Simulation summary

| formula | symmetry | functional | result |
|---|---|---|---|
| VCr2Ir5 | Immm, orthorhombic | r²SCAN | lightness in the CIE L*a*b* color space 84; a* value 0.00; colour coordinate b* -1; C* 1 |
| CoPd6Zn5 | Immm, orthorhombic | r²SCAN+SOC | Co orbital moment for magnetization along the b axis 0.107 Bohr magnetons; Co orbital magnetic moment (spin quantization axis along c) 0.094 Bohr magnetons |